DFT results

1. amorphous Al2O3 with 7.2 OH per nm², reaction OH* + phenol → OPh* + H2O, 1.11 nm² cell, gas at 10 Pa: transition-state theory on r2SCAN+rVV10 (remark: this method missed its lab check on sticking probabilities; one patch of a glass that a learned potential made; the slab has a lower form) log10 of the backward rate constant (s⁻¹) at 250 °C 11.1, log10 γ (γ = reaction probability per collision) at 250 °C -1.0